First-principles data

monoclinic HfO2, nearest-neighbor Sn_Hf–La_Hf pair, charge 0, spin 1/2, about C1 symmetry, nucleus: Hf with 7 O at 2.00 to 2.34 Å, 2.17 Å from the atom with the most spin by DD-PBE0 on HSE06 geometries (remark: the isotropic part lacks core polarization) -> isotropic ¹⁷⁷Hf hyperfine coupling a -22.4 MHz, axial ¹⁷⁷Hf hyperfine coupling b (A∥ = a + 2b) -0.80 MHz
ordered Hf0.5Zr0.5O2 (Pc, monoclinic), nearest-neighbor N_O–C_O pair, polar orthorhombic phase, Hf and Zr in alternate (001) planes, charge 0, spin 1/2, on the O site with 2 Hf and 2 Zr at a mean 2.19 Å and the O site with 2 Hf and 2 Zr at a mean 2.19 Å, about C1 symmetry, nucleus: Hf with 6 O at 2.02 to 2.22 Å and 1 N at 2.41 Å, 3.63 Å from the atom with the most spin by HSE06 (remark: the isotropic part lacks core polarization) -> isotropic ¹⁷⁷Hf hyperfine coupling a 34.2 MHz, axial ¹⁷⁷Hf hyperfine coupling b (A∥ = a + 2b) 2.02 MHz